crystal & case & theory & remark & energy of the molecular precursor state relative to the gas-phase molecule plus the empty glass [eV] \\
\hline
a-SiCN:H with 39 at.% H (modeled as Si$_{36}$N$_{22}$C$_{28}$H$_{54}$) & reaction Si-N + H2 → Si-H + H-N of one molecule with one Si-N bond, at one representative 1.73 Å Si–N bond, attacked Si coordinated by 2 N and 2 C, leaving N by 1 H and 2 Si at 121° and 123° to that bond & r2SCAN on r2SCAN+rVV10 geometries & not checked against measurements; the glass is a bond-switching model & 0.04 \\